DFT results

compound & space group & system & theory & remark & ionization energy [eV] \\
\hline
(111)-oriented Si surface & - & d$_{slab}$ = 12.5 Å, hydrogen termination & DFT-r2SCAN & - & 4.93 \\
(0001)-oriented α-quartz GeO$_{2}$ surface & P3$_{2}$21 & 5.6 Å thick film & HSE06@PBE & - & 9.33 \\
(11$\bar{2}$0)-oriented MgZn$_{3}$O$_{4}$ surface & P3m1 & 4.9 Å thick film & DFT-PBEsol & - & 5.84 \\
Bi2Sb2S3Te3 & Cm & (010) surface, 4.1 Å film & DFT-PBEsol & - & 5.03 \\
BiTeCl & P6$_{3}$mc & two-dimensional crystal, thickness of 2 layers & PBE+D3 & doubtful & 5.13 \\
Sb$_{2}$Se$_{2}$Te & R3m & two-dimensional crystal, 1-layer & DFT (LDA) & doubtful & 5.78 \\
(010)-oriented CdHgZnTe$_{3}$ surface & Imm2 & 9.0 Å thick film & DFT-PBE & - & 5.02 \\
(100)-oriented LaSH surface & P4/nmm & 16.3 Å thick film & DFT-PBE & - & 3.66 \\
Li2ScInO4 & I-4m2 & (100) surface, 10.6 Å film & DFT-PBE & - & 5.26 \\
InOCl & Pmmn & two-dimensional crystal, thickness of 2 layers & PBE+D3(BJ) & - & 7.68 \\
ZnGeBr6 & R3 & sheet, 1 layer & revPBE+D3 & - & 6.89 \\
(010)-oriented Hg$_{2}$SSe surface & Cm & 4.3 Å thick film & DFT-PBE & - & 5.48 \\
(110)-oriented TiPdSi surface & F$\bar{4}$3m & 4.1 Å thick film & WC & - & 4.06 \\
(11$\bar{2}$0)-oriented PtSeTe surface & P3m1 & 3.9 Å thick film & DFT-PBEsol & - & 4.21 \\
Si$_{3}$GeC$_{2}$O$_{4}$ & C2 & two-dimensional crystal, 1-layer & DFT (LDA) & doubtful & 6.90 \\
Hf$_{2}$Se$_{3}$S & - & two-dimensional crystal & DFT (LDA) & - & 5.76 \\